First-principles data

1. otherwise H-covered Si(001)-2×1, with its top three layers of Ge, reaction Cl* + H* → HCl(g) (recombinative desorption; both atoms leave one Ge atom) with both atoms from the first of two neighbouring top atoms that aren't dimerised (GeH-Cl and GeH-H), A = 2.36 nm² per surface cell: rev-vdW-DF2//r²SCAN+rVV10 (remark: not checked against measurements) net reaction energy to the desorbed, separated products 1.09 eV, reaction energy with products still adsorbed 0.91 eV, desorption energy of the volatile product 0.18 eV
2. dissociation of adsorbed Mo(CH3) into Mo* and CH3* on Mo(110): rev-vdW-DF2 (remark: this method puts whole depositions too far uphill) surface reaction energy ΔE, each adsorbate in its own cell -0.47 eV
3. reaction Me-amd* + HI* → HMe-amd* + I* on Ir(111), HMe-amd: N,N'-dimethylacetamidine, Me-amd: N,N'-dimethylacetamidinate: RPBE//rev-vdW-DF2 (remark: not checked against measurements) surface reaction energy ΔE, each adsorbate in its own cell -1.18 eV
4. dissociation of adsorbed Ru(OH) into Ru* and OH* on Ru(10-11): optB88-vdW//rev-vdW-DF2 (remark: this method puts whole depositions too far uphill) surface reaction energy ΔE, each adsorbate in its own cell 0.19 eV
5. bare β-Si3N4(10-10), etch step *NH + HBr(g) → Br (on 1 Si) + *NH-H (HBr splitting its H-Br bond; once the site has reacted with 1 HBr), 1.32 nm² cell: rev-vdW-DF2//r²SCAN+rVV10 (remark: not checked against measurements; other bonds change too) energy of the product state with respect to the non-interacting reactants -3.87 eV
6. OH-terminated amorphous Al2O3 (7.2 OH nm⁻²), reaction C6H6O3P* + H* → PhPO3H2 at a full inhibitor layer of phenylphosphonic acid (bound by PhPO3H2 + OH* → PC6H6O3* + H2O; 3.6 per nm²), A = 1.11 nm² per cell: rev-vdW-DF2//r²SCAN+rVV10 (remark: r2SCAN+rVV10 missed its lab check on layers' densities and losses; one patch of a glass that a learned potential made; other bonds change too; the slab has a lower form) energy change of reaction, with the products still adsorbed 1.51 eV, ΔE_r (gaseous product desorbed) 3.84 eV, ΔE_des (gaseous product) 2.33 eV
7. SiH2Br* dissociation into SiH2* and Br* on the Si-terminated C49-TiSi2(021) surface (a < c < b): optB88-vdW//rev-vdW-DF2 (remark: not checked against measurements) surface reaction energy ΔE, each adsorbate in its own cell -0.33 eV
8. pristine (100) surface of TiN, reaction [C4H9O3P]H* + MoCl5 → [C4H9O3P]MoCl4* + HCl at a full inhibitor layer of butylphosphonic acid (bound by BuPO3H2 → PC4H10O3* + ½ H2; 5.6 per nm²), less one molecule per cell,, A = 1.78 nm² per cell: r²SCAN+rVV10 (remark: not checked against measurements; other bonds change too; the separated products may be too high) overall reaction energy, separated reactants to separated products -1.23 eV
9. clean Cu(111), reaction Ru(tmm)(CO)3 → Ru(tmm)(CO)2* + CO* (Ru(tmm)(CO)3 = tricarbonyl(trimethylenemethane)ruthenium) at a full inhibitor layer of butylamine (bound by BuNH2 → C4H10N* + ½ H2; 6.1 per nm²), less one molecule per cell,, A = 1.48 nm² per cell: r²SCAN+rVV10 (remark: not checked against measurements) reaction energy to the adsorbed products, relative to the separated reactants 1.92 eV
10. *SiHBr2 → *SiHBr + *Br on TaSi2(10-12) (Si-terminated): RPBE//rev-vdW-DF2 (remark: not checked against measurements; the surface itself rearranges) surface reaction energy ΔE, each adsorbate in its own cell -0.60 eV
11. reaction AlCpI2* → AlI2* + (Cp)* on Al/Sc-terminated Al3Sc(111): RPBE//rev-vdW-DF2 (remark: this method puts whole depositions too far uphill) surface reaction energy ΔE, each adsorbate in its own cell -0.45 eV
12. SiHN(CH3)2(ads) → N(CH3)2(ads) + SiH(ads) on Si-terminated t-MoSi2(112): RPBE//rev-vdW-DF2 (remark: not checked against measurements; the surface itself rearranges) surface reaction energy ΔE, each adsorbate in its own cell -0.21 eV
13. clean W(110), reaction [C4H10O3P]H* + Hf(NMe2)4 → [C4H10O3P]Hf(NMe2)3* + HNMe2 (Hf(NMe2)4 = tetrakis(dimethylamido)hafnium) at a full inhibitor layer of butylphosphonic acid (bound by BuPO3H2 → PC4H10O3* + ½ H2; 5.4 per nm²), less one molecule per cell,, A = 1.48 nm² per cell: rev-vdW-DF2//r²SCAN+rVV10 (remark: not checked against measurements; a chelated product may be lower; a product has no bond to the surface, and might desorb; the reference layer relaxed to a lower form) reaction energy to the adsorbed products, relative to the separated reactants 0.85 eV
14. reaction CoCp(CO)* → Co(CO)* + (Cp)* on Co(0001): rev-vdW-DF2 (remark: this method puts whole depositions too far uphill) surface reaction energy ΔE, each adsorbate in its own cell 0.38 eV
15. otherwise unpassivated Al0.5Ga0.5As(110) surface, reaction CH3* + H* → CH4(g) (recombinative desorption) at two bonded surface atoms (Ga-CH3 and As-H), A = 1.36 nm² per surface cell: rev-vdW-DF2//r²SCAN+rVV10 (remark: not checked against measurements; one random arrangement of the alloy) net reaction energy to the desorbed, separated products -0.29 eV, reaction energy with products still adsorbed -0.44 eV, desorption energy of the volatile product 0.14 eV
16. OH-terminated 4H-SiC(0001) (one OH per surface Si atom), reaction O-H* + HfCl4 → O-HfCl3* + HCl, A = 0.98 nm² per cell: rev-vdW-DF2//r²SCAN+rVV10 (remark: not checked against measurements; on the hexagonally stacked one of this polytype's two terraces) reaction energy to the adsorbed products, relative to the separated reactants -1.19 eV, overall reaction energy, separated reactants to separated products -0.84 eV, ΔE_des (gaseous product) 0.35 eV
17. the reaction CH2CHCH2* + O* → CH2CHCH* + OH* on Rh(111): optB88-vdW//rev-vdW-DF2 (remark: not checked against measurements) surface reaction energy ΔE, each adsorbate in its own cell 0.43 eV
18. the reaction Al(C2H5)Br* → Al(C2H5)* + Br* on Al-terminated Al3Ti(110): rev-vdW-DF2 (remark: this method puts whole depositions too far uphill) surface reaction energy ΔE, each adsorbate in its own cell 0.21 eV
19. the reaction SiCl2N(C(CH3)(NCH3))(CH3)* → Me-amd* + SiCl2* on Co/Si-terminated CoSi(100), Me-amd: N,N'-dimethylacetamidinate: r²SCAN+rVV10//rev-vdW-DF2 (remark: not checked against measurements; the slab's lower magnetic state isn't used) surface reaction energy ΔE, each adsorbate in its own cell 0.09 eV
20. Si(100)(2×1)-H, one H atop each dimer atom, etch step (*Si)2(*SiH)SiH + Cl2(g) → (*Si)(*SiH)SiHCl + *SiCl (Cl2 breaking the Si-Si back bond), surface area of 1.18 nm² per cell: r²SCAN+rVV10 (remark: not checked against measurements; other bonds change too) reaction energy ΔE_r from the isolated reactants to the product -2.16 eV
21. dissociation step *CH2CC(C)CHCHC → *CH2CCCHCHC + *C on the (111) facet of NiSi terminated by both Ni and Si: rev-vdW-DF2 (remark: not checked against measurements; the surface itself rearranges) surface reaction energy ΔE, each adsorbate in its own cell 0.15 eV
22. Cl-covered Ge(111), reaction SiH3(g) + Cl* → SiH3Cl(g) (abstraction by a radical) at a surface Ge atom, 1.25 nm² cell: r²SCAN+rVV10 (remark: not checked against measurements; its electronic state is in doubt) reaction energy from separated reactants to adsorbed products, before desorption -1.36 eV, desorption energy of the volatile product 0.31 eV
23. reaction of adsorbed NbF with adsorbed H to give adsorbed Nb and adsorbed HF on the Si-terminated (10-12) surface of NbSi2: RPBE//rev-vdW-DF2 (remark: this method puts whole depositions too far uphill; the surface itself rearranges) surface reaction energy ΔE, each adsorbate in its own cell 2.29 eV
24. amorphous HfO2 (6.7 F nm⁻²), ligand transfer F* + In(CH3)3 → CH3* + InF(CH3)2, which hands CH3 to a top Hf atom (originally bonded to 5 F and 1 O), surface area of 1.19 nm² per cell: r²SCAN+rVV10 (remark: not checked against measurements; one patch of a glass that a learned potential made; the ligand ends on another atom; the surface is metastable, as it has a lower form) overall reaction energy, separated reactants to separated products 1.26 eV, energy to desorb the gaseous product 1.77 eV